tetragonal germanium monophosphide
functional: r2SCAN
Debye characteristic temperature from elastic data: 439.4 K

HfTi$_{2}$Pt$_{4}$Bi$_{4}$ (I-42m, tetragonal)
functional: PBEsol
Debye characteristic temperature from elastic data: 206.2 K

Pb$_{2}$Sn$_{2}$MgTe$_{5}$ (R3m, rhombohedral)
functional: PBEsol
Debye characteristic temperature from elastic data: 199.6 K

SrLaAuIn (F-43m)
functional: PBEsol
Debye characteristic temperature from elastic data: 163.0 K

Ta$_{4}$C$_{3}$Si (Pmm2, orthorhombic)
functional: HSE06
Debye characteristic temperature from elastic data: 399.9 K

Y$_{2}$SiTe (P4/mmm, tetragonal)
functional: PBEsol
Debye characteristic temperature from elastic data: 294.6 K

Ac$_{4}$N$_{2}$Te$_{3}$ (C2/m, monoclinic)
functional: PBEsol
Debye characteristic temperature from elastic data: 179.5 K
m$_{h}$* (harmonic average over directions): 1.173 m₀

BeZn2SeTe2 (P3m1)
functional: PBEsol
Debye characteristic temperature from elastic data: 267.4 K

LaYPtPd (F-43m, cubic)
functional: PBEsol
Debye characteristic temperature from elastic data: 186.2 K

B$_{4}$N$_{2}$PAs (P3m1, trigonal)
functional: PBEsol
Debye characteristic temperature from elastic data: 965.5 K

Cu2ZnI4 (P-42m)
functional: LDA
Debye characteristic temperature from elastic data: 178.3 K

La2PtAuZn4 (Amm2)
functional: PBEsol
Debye characteristic temperature from elastic data: 217.4 K

WGaO4F (P4/nmm, #129)
functional: PBEsol
Debye characteristic temperature from elastic data: 391.1 K

Ba2ZnGa (P4/mmm)
functional: HSE06
Debye characteristic temperature from elastic data: 187.9 K

lead pyroantimonate (Pb$_{2}$Sb$_{2}$O$_{7}$) (C2/m, monoclinic)
functional: PBEsol
Debye characteristic temperature from elastic data: 163.5 K

CsBr (R3m)
functional: PET-OMAD-S (machine-learned potential)
Debye characteristic temperature from elastic data: 107.2 K
measured: CsBr (CsCl structure, Pm-3m): Debye temperature 136.8 K (293 K, from elastic constants, Hill average of single-crystal constants)